{"compound": "Ge6Si5C", "space_group": "Pm", "system": "As substituting for Ge (site 2 of 6), 1 in 12", "method": "HSE06", "near-Fermi-level density of states (DOS, window half-width ≈ 0.4 eV) [states/eV per atom]": 0.104}